Computed values

[r2SCAN on HSE06 geometries] beta-silicon nitride (P63/m, #176), point defect Au_Si, charge +1, spin 1, about C1 symmetry, nucleus: N with 2 Si at 1.69 to 1.70 Å and 1 Au at 2.14 Å, 3.14 Å from the atom with the most spin (remark: in a test radical the isotropic part was over 25% off the all-electron value): isotropic hyperfine parameter A_iso of ¹⁴N = 25.2 MHz, ¹⁴N anisotropic hyperfine constant b (A∥ = a + 2b) = 8.62 MHz
[PBEsol on HSE06 geometries] sinoite (disilicon dinitride oxide), V_Si-H_i complex, charge -2, spin 1/2, about C1 symmetry, nucleus: N with 2 Si at 1.69 to 1.70 Å, with the most spin: isotropic hyperfine parameter A_iso of ¹⁴N = 31.3 MHz, ¹⁴N anisotropic hyperfine constant b (A∥ = a + 2b) = 29.0 MHz, ¹⁴N nuclear quadrupole coupling constant = 3.79 MHz, Voronoi atomic spin population ρ = 0.622 electrons
[DD-PBE0 on HSE06 geometries] wurtzite GaN (P63mc), Si on Ga's site next to a vacancy of Ga, charge +1, spin 3/2, about C1 symmetry, nucleus: N with 3 Ga at 1.93 to 1.94 Å, with the most spin (remark: a state with opposed spins is lower; the ground state is unsure): isotropic hyperfine parameter A_iso of ¹⁴N = 10.5 MHz, ¹⁴N anisotropic hyperfine constant b (A∥ = a + 2b) = 12.8 MHz, ¹⁴N nuclear quadrupole coupling constant = 4.29 MHz, Voronoi atomic spin population ρ = 0.853 electrons
[HSE06] wurtzite AlN (P63mc), N on Al's site, charge +3, spin 1/2, about Cs symmetry, nucleus: N with 3 N at 1.31 to 1.38 Å, part of the defect, 2.82 Å from the atom with the most spin: isotropic hyperfine parameter A_iso of ¹⁴N = 1.73 MHz, ¹⁴N anisotropic hyperfine constant b (A∥ = a + 2b) = 0.51 MHz, ¹⁴N nuclear quadrupole coupling constant = -0.47 MHz, electric field gradient asymmetry parameter = 0.31, Voronoi atomic spin population ρ = 0.012 electrons, net s-electron spin within the atom's projector augmented-wave sphere = 0.001 electrons